Simulation summary

| crystal | space group | theory | density of states within about 0.4 eV of the Fermi level [states/eV per atom] |
|---|---|---|---|
| BaSrRh4Ge2As2 | Amm2, no. 38 | revTPSS | 0.452 |